[PBEsol] Ge2Si3C2 [Cm], neutral C vacancy (site 2 of 4), 42-atom cell, from the pure elements: formation enthalpy = -1.07 eV
[PET-OMat-S (machine-learned potential)] RuSi3Sr [I4mm], neutral Ru vacancy defect (Vac(Ru)), supercell size: 25 atoms, reference: pure elements: formation enthalpy = 2.39 eV
[PBEsol] Ta2BP [P63/mmc], neutral P vacancy, 32-atom cell, from the pure elements: formation enthalpy = 3.80 eV
[r²SCAN] Mg2TiZr2 [I4/mmm], neutral Mg vacancy defect (Vac(Mg)), supercell size: 65 atoms, reference: pure elements: formation enthalpy = 1.50 eV
[PET-OMAD-S (machine-learned potential)] Au3Bi2Mg8 [Cmmm], neutral Au vacancy defect (Vac(Au)) (12-fold site), supercell size: 26 atoms, reference: pure elements: formation enthalpy = 1.19 eV
[r²SCAN] Al3MoRu4 [P4/mmm], neutral Ru vacancy defect (Vac(Ru)), supercell size: 32 atoms, reference: pure elements: formation enthalpy = 2.37 eV
[PBEsol] ordered V3W0.5Mo0.5 [P4/mmm], neutral vanadium vacancy defect (Va(V)) (site 3 of 3), supercell size: 32 atoms, reference: pure elements: formation enthalpy = 2.96 eV
[PBEsol] CuInPt6 [P4/mmm], neutral Pt-on-In antisite (Pt(In)), supercell size: 32 atoms, reference: pure elements: formation enthalpy = 1.25 eV
[PBEsol] C7Hf5Ti2 [P-1], neutral Hf vacancy defect (Vac(Hf)) (site 3 of 3), supercell size: 42 atoms, reference: pure elements: formation enthalpy = 9.33 eV
[r²SCAN+SOC] RuS, neutral S vacancy defect (Vac(S)) in a sheet, Ru-rich case, periodic cell with 36 atoms: formation enthalpy = 3.77 eV
[PBEsol] Bi3La7N2 [I4/mmm], neutral Bi vacancy defect (Vac(Bi)) (12-fold site), supercell size: 24 atoms, reference: pure elements: formation enthalpy = 4.05 eV
[PBEsol] Al3ScZr12 [P4/mmm], neutral Zr vacancy defect (Vac(Zr)) (site 4 of 5), supercell size: 32 atoms, reference: pure elements: formation enthalpy = 2.22 eV